When Mo2 Nb1 [Fmmm, no. 69] is calculated with DFT-PBEsol, the density of states within about 0.2 eV of the Fermi energy is 0.538 states/eV per atom, the mean magnitude of the group velocity on the Fermi surface is 7.848 10⁵ m/s, the GH is 104.0 GPa and the E_VRH is 273.6 GPa.

When the (100) ε-Ag3Sn surface [Pmmn, no. 59] (9.6 Å thick) is calculated with DFT-PBEsol, the density of states within about 0.2 eV of the Fermi energy is 0.269 states/eV per atom.

We ran DFT (LDA) on the (100) surface of TiNiSi [P4/nmm] (7.2 Å film) and found that its density of states within about 0.2 eV of the Fermi energy is 1.073 states/eV per atom.

We ran revPBE on the (110) face of trimanganese silicide (Mn3Si) [Fm-3m, no. 225] (6.0 Å thick) (remark: doubtful) and found that its density of states within about 0.2 eV of the Fermi energy is 1.140 states/eV per atom, its spin polarisation of the electronic states near the Fermi level is 18.79 % and its largest single-site spin moment (m_max) is 2.497 μB.

We ran DFT (LDA) on a 2D form of S1 Ta1 Te1 [R3m, no. 160] (4-layer-thick film) and found that its density of states within about 0.2 eV of the Fermi energy is 0.931 states/eV per atom.

When Na6ZnGe2 [C2/m] is calculated with DFT-r2SCAN, the density of states within about 0.2 eV of the Fermi energy is 0.043 states/eV per atom.

When D022 zirconium trialuminide [I4/mmm, no. 139] is calculated with DFT-PBEsol, the density of states within about 0.2 eV of the Fermi energy is 0.347 states/eV per atom and the mean magnitude of the group velocity on the Fermi surface is 5.886 10⁵ m/s.

When the (11-20) Hf2 N3 Zr2 surface [R3m, no. 160] (8.0 Å thick) is calculated with r²SCAN+rVV10, the density of states within about 0.2 eV of the Fermi energy is 0.458 states/eV per atom.

When the (001) surface of orthorhombic NiGe [Pnma] (8.6 Å film) is calculated with DFT-PBEsol, the density of states within about 0.2 eV of the Fermi energy is 0.487 states/eV per atom.

When the (001) Mo1 Ni4 surface [I4/m, no. 87] (3.5 Å thick) is calculated with DFT-PBE, the density of states within about 0.2 eV of the Fermi energy is 1.340 states/eV per atom.

We ran revPBE on Co1 Ge2 Pt1 [Pmn2_1, no. 31] (remark: doubtful) and found that its density of states within about 0.2 eV of the Fermi energy is 0.254 states/eV per atom.

We ran DFT-r2SCAN on the (010) B27 titanium monosilicide surface (7.2 Å thick) and found that its density of states within about 0.2 eV of the Fermi energy is 0.597 states/eV per atom.

We ran DFT-PBE on the (100) surface of FeYAsS [P4/nmm] (8.9 Å film) and found that its density of states within about 0.2 eV of the Fermi energy is 0.444 states/eV per atom, its spin polarisation of the electronic states near the Fermi level is -35.19 % and its largest single-site spin moment (m_max) is 2.112 μB.

When a thin (110)-oriented layer of Nb1 Rh1 (thickness ~8 Å, Co replacing the outermost Rh atoms) is calculated with DFT-PBEsol, the density of states within about 0.2 eV of the Fermi energy is 1.523 states/eV per atom and the spin polarisation of the electronic states near the Fermi level is -11.22 %.

When Hf1 N3 Zr2 [P-3m1, no. 164] is calculated with vdW-DF-cx, the density of states within about 0.2 eV of the Fermi energy is 0.293 states/eV per atom.

We ran DFT-PBE on C1 N2 Zr3 [P-3m1, no. 164] and found that its density of states within about 0.2 eV of the Fermi energy is 0.310 states/eV per atom.

When the (100) Au2 Y3 surface [P4/mbm, no. 127] (4.0 Å thick) is calculated with DFT (LDA), the density of states within about 0.2 eV of the Fermi energy is 1.151 states/eV per atom.

We ran PBE+rVV10L on Bi1 Cu1 O1 Te1 [P4/nmm, no. 129] (remark: doubtful) and found that its density of states within about 0.2 eV of the Fermi energy is 0.077 states/eV per atom.

When the (111) face of elemental iron (Fe) [Fm-3m, no. 225] (9.8 Å thick) is calculated with DFT (LDA) (remark: doubtful), the density of states within about 0.2 eV of the Fermi energy is 1.824 states/eV per atom.

We ran DFT-PBE on the (111) Ag3 V1 surface [Pm-3m, no. 221] (9.5 Å thick) and found that its density of states within about 0.2 eV of the Fermi energy is 0.995 states/eV per atom, its spin polarisation of the electronic states near the Fermi level is 59.53 % and its largest single-site spin moment (m_max) is 2.806 μB.

We ran WC on a (111) film of Ag (about 7 Å thick, with Co for the outermost Ag) and found that its density of states within about 0.2 eV of the Fermi energy is 2.046 states/eV per atom, its spin polarisation of the electronic states near the Fermi level is -82.68 % and its largest single-site spin moment (m_max) is 1.976 μB.

We ran DFT-PBE on a thin (100)-oriented layer of ordered W0.4Mo0.6 (t_film ≈ 13 Å, surface ∥ parent {211}_cubic) and found that its density of states within about 0.2 eV of the Fermi energy is 0.736 states/eV per atom.

We ran DFT-r2SCAN on the (010) ordered W0.75Mo0.25Si2 surface [Cmmm, no. 65] (11.8 Å thick) and found that its density of states within about 0.2 eV of the Fermi energy is 0.314 states/eV per atom.

We ran DFT-PBE on Ni1 Pd1 Si1 [P-62m, no. 189] and found that its density of states within about 0.2 eV of the Fermi energy is 0.253 states/eV per atom.

When a thin (11-20)-oriented layer of molybdenum diboride (MoB2) (thickness ≈ 11 Å) is calculated with rev-vdW-DF2, the density of states within about 0.2 eV of the Fermi energy is 0.508 states/eV per atom.

We ran DFT (LDA) on the (001) Ta1 W2 surface [Fmmm, no. 69] (6.7 Å thick) and found that its density of states within about 0.2 eV of the Fermi energy is 0.949 states/eV per atom.

When the (110) Nb1 Ni1 Si1 surface [F-43m, no. 216] (5.9 Å thick) is calculated with DFT-PBE, the density of states within about 0.2 eV of the Fermi energy is 0.558 states/eV per atom.

We ran DFT (LDA) on the (101) Ni1 Ru1 Si4 surface [P4/mmm, no. 123] (15.9 Å thick) (remark: doubtful: the cells may differ in a second way, such as a distortion that only some of them made, so their differences needn't come from the stated change) and found that its density of states within about 0.2 eV of the Fermi energy is 0.318 states/eV per atom.

When HfZrN [Pmn21] is calculated with DFT-PBE, the density of states within about 0.2 eV of the Fermi energy is 0.455 states/eV per atom.

We ran DFT-PBEsol on the (11-20) Ag1 Au1 surface [P-6m2, no. 187] (8.6 Å thick) (remark: doubtful) and found that its density of states within about 0.2 eV of the Fermi energy is 0.363 states/eV per atom.

When TaNb2N3 [P-6m2] is calculated with DFT-r2SCAN, the density of states within about 0.2 eV of the Fermi energy is 0.060 states/eV per atom.

We ran r²SCAN+rVV10 on the (100) surface of PdNiGaAs [Pmn21] (7.0 Å film) and found that its density of states within about 0.2 eV of the Fermi energy is 0.481 states/eV per atom.